Formula & Space group & Case & Method & Remark & Result \\
\hline
Mn2Co4AlGe & P4/mmm & - & r2SCAN+SOC & - & density of states within about 0.2 eV of the Fermi energy 0.440 states/eV per atom; maximum local spin moment 3.106 μ_B; largest magnitude of the atomic orbital moment μ$_{L}$ 0.015 μ_B \\
Bi$_{4}$La$_{5}$Sb & Immm, orthorhombic & - & TPSS & - & density of states within about 0.2 eV of the Fermi energy 0.139 states/eV per atom \\
BiTeU & P4/nmm, tetragonal & +3% biaxial strain in the (001) plane & rVV10 & - & density of states within about 0.2 eV of the Fermi energy 1.513 states/eV per atom; spin polarisation in the vicinity of the Fermi level 86.05 %; maximum local spin moment 2.606 μ_B; strain energy 22.67 meV/atom; direction-averaged in-plane stress σ$_{ip}$ (positive for tension) 3.563 GPa \\
OZr$_{2}$ & P$\bar{3}$m1, trigonal & on the lattice of Ti2O & WC & - & density of states within about 0.2 eV of the Fermi energy 0.557 states/eV per atom; Fermi-surface average of v$_{F}$ 3.867 10⁵ m/s \\
Ag$_{2}$Ga$_{2}$Y & I4/mmm, tetragonal & - & v2-sregTM & - & density of states within about 0.2 eV of the Fermi energy 0.476 states/eV per atom \\
LaIrAl & P-62m & - & r²SCAN & - & density of states within about 0.2 eV of the Fermi energy 0.666 states/eV per atom \\
CuGe$_{6}$Y$_{2}$ & Amm2, orthorhombic & -2% uniaxial strain along [010] & GGA-PBEsol & - & density of states within about 0.2 eV of the Fermi energy 0.216 states/eV per atom; strain energy 3.416 meV/atom; tension-positive uniaxial stress -2.847 GPa \\
AuC$_{2}$GeMo$_{4}$ & P$\bar{6}$m2, hexagonal & - & HSE12s & - & density of states within about 0.2 eV of the Fermi energy 0.409 states/eV per atom \\
Pt$_{5}$Zn & P4/mmm, tetragonal & - & HSE & - & density of states within about 0.2 eV of the Fermi energy 0.838 states/eV per atom; elastic modulus C$_{11}$ 365.5 GPa; elastic modulus C$_{12}$ 134.7 GPa; elastic modulus C$_{13}$ 228.2 GPa; elastic modulus C$_{33}$ 275.0 GPa; elastic modulus C$_{44}$ 75.31 GPa \\
CuP$_{2}$Si & I$\bar{4}$2d, tetragonal & - & GGA-PBEsol & - & density of states within about 0.2 eV of the Fermi energy 0.532 states/eV per atom \\
Ag$_{3}$InPd$_{3}$Sb & Imm2, orthorhombic & +2.4% biaxial strain in the (010) plane & r²SCAN & - & density of states within about 0.2 eV of the Fermi energy 0.358 states/eV per atom; strain energy 9.790 meV/atom; direction-averaged in-plane stress σ$_{ip}$ (positive for tension) 3.520 GPa \\
AlTa$_{5}$W$_{4}$ & P4/mmm, tetragonal & - & rMS-RPBEl & - & density of states within about 0.2 eV of the Fermi energy 0.505 states/eV per atom \\
Co$_{2}$S$_{3}$Se$_{3}$V$_{2}$ & Pm, monoclinic & - & vdW-DF3-opt2 & - & density of states within about 0.2 eV of the Fermi energy 0.585 states/eV per atom \\
Pd$_{3}$V & P6$_{3}$/mmc, hexagonal & - & PBEsol+SOC & - & density of states within about 0.2 eV of the Fermi energy 0.849 states/eV per atom; maximum local spin moment 0.975 μ_B; largest magnitude of the atomic orbital moment μ$_{L}$ 0.005 μ_B \\
GaRu$_{2}$W & P4/mmm, tetragonal & - & HSE & - & density of states within about 0.2 eV of the Fermi energy 0.371 states/eV per atom; Fermi-surface average of v$_{F}$ 7.520 10⁵ m/s \\
Fe$_{4}$TiZn & F$\bar{4}$3m, cubic & - & mBEEF & doubtful & density of states within about 0.2 eV of the Fermi energy 0.544 states/eV per atom; spin polarisation in the vicinity of the Fermi level -17.80 %; maximum local spin moment 1.977 μ_B \\
Sc2TiZnN & P4/mmm & - & HSE & - & density of states within about 0.2 eV of the Fermi energy 0.291 states/eV per atom \\
AsMo$_{3}$ & Pm$\bar{3}$n, cubic & on the lattice of Cr3As & r²SCAN & - & density of states within about 0.2 eV of the Fermi energy 0.426 states/eV per atom \\
Hg$_{2}$In$_{2}$MgSr & P$\bar{3}$m1, trigonal & on the lattice of SrMgAg2In2 & WC & - & density of states within about 0.2 eV of the Fermi energy 0.359 states/eV per atom \\
V3IrN & Pm-3m & - & GGA-PBEsol & - & density of states within about 0.2 eV of the Fermi energy 0.781 states/eV per atom; Voigt–Reuss–Hill shear modulus 134.4 GPa; VRH Young's modulus 349.1 GPa; elastic modulus C$_{11}$ 518.6 GPa; elastic modulus C$_{12}$ 173.1 GPa; elastic modulus C$_{44}$ 113.6 GPa \\
Ge$_{2}$Mo$_{5}$Ti & P$\bar{4}$m2, tetragonal & at 12 GPa & r2SCAN-L & - & density of states within about 0.2 eV of the Fermi energy 0.448 states/eV per atom \\
BaAgPb6 & P4/mmm & on the lattice of BaAgIn6 & BEEF-vdW & doubtful & density of states within about 0.2 eV of the Fermi energy 0.378 states/eV per atom \\
GaPtTi$_{4}$ & I422, tetragonal & +2.4% biaxial strain in the (110) plane, other dimensions held & r²SCAN & - & density of states within about 0.2 eV of the Fermi energy 1.347 states/eV per atom; strain energy 15.90 meV/atom; direction-averaged in-plane stress σ$_{ip}$ (positive for tension) 6.424 GPa \\
CoLaPtSi$_{2}$ & P4/nmm, tetragonal & on the lattice of LaIrPtSi2 & r2SCAN+rVV10 & - & density of states within about 0.2 eV of the Fermi energy 0.502 states/eV per atom; spin polarisation in the vicinity of the Fermi level 2.52 %; maximum local spin moment 0.799 μ_B \\